Calculations on GePb4C in Cm with MS2 yield a DOS within ~0.2 eV of E_F of 0.341 states/eV per atom.
With MACE-MPA-0 (machine-learned potential), we obtain for Ti₃Fe₃Sn₂ in P6̄m2 a wavenumber of the lowest-lying optical phonon at the Brillouin zone centre (negative if imaginary) of 67.48 cm-1.
Calculations on Hf3SiO8 in P2/m (at 3 GPa) with WC yield a conduction-band effective mass of 0.61 m_e.
With PBEsol, we obtain for rock-salt ZrC in Fm-3m a DOS within ~0.2 eV of E_F of 0.153 states/eV per atom and an average band velocity magnitude at E_F of 5.575 10⁵ m/s.
With MACE-MPA-0 (machine-learned potential), we obtain for Re₃P in I4̄2m a wavenumber of the lowest-lying optical phonon at the Brillouin zone centre (negative if imaginary) of -30.45 cm-1.
With PBE, we obtain for Na₂HgO₂ in I4/mmm (+2.4% shear strain between [100] and [001]) an energy relative to the unstrained structure of 0.384 meV/atom and a shearing stress (τ) of 0.313 GPa.
Calculations on Ti₃Al₅ in Pmmm with PBE yield a volume of 16.0 A^3/atom.
With LDA, we obtain for ordered Ge₀.₅Si₂Sn₀.₅C₂ in P3m1 (-0.75% biaxial strain in the (0001) plane) (remark: doubtful) a DOS within ~0.2 eV of E_F of 0.187 states/eV per atom.